First-principles data

F on O's site in amorphous InGaZnO4, at an O site originally bonded to Ga at 1.86 Å, Ga at 1.90 Å, Zn at 2.06 Å, In at 2.29 Å
functional: DD-PBE0
remark: a learned potential made the glass; not checked against measurements; one site in one model
Fermi level, counted upwards from the conduction band minimum, at which the ion takes two electrons and parts into a neutral O vacancy and a distant ion (charge +1): 0.12 eV

F_O in amorphous In-Zn oxide (In:Zn = 1:3), at an O site originally bonded to Zn at 1.93 Å, Zn at 2.02 Å, Zn at 2.03 Å, In at 2.11 Å
functional: HISS
remark: a learned potential made the glass; not checked against measurements; one site in one model
Fermi level, counted upwards from the conduction band minimum, at which the ion takes two electrons and parts into a neutral O vacancy and a distant ion (charge +1): 0.41 eV

fluorine substituting for oxygen in amorphous indium gallium zinc oxide (In:Ga:Zn = 1:4:1), at an O site originally bonded to Ga at 1.82 Å, Ga at 1.83 Å, Zn at 2.02 Å
functional: HISS
remark: a learned potential made the glass; not checked against measurements; one site in one model; it settled at another place or with other bonds; includes a lasting rearrangement of the glass
Fermi level, counted upwards from the conduction band minimum, at which the ion takes two electrons and parts into a neutral O vacancy and a distant ion (charge +1): -0.06 eV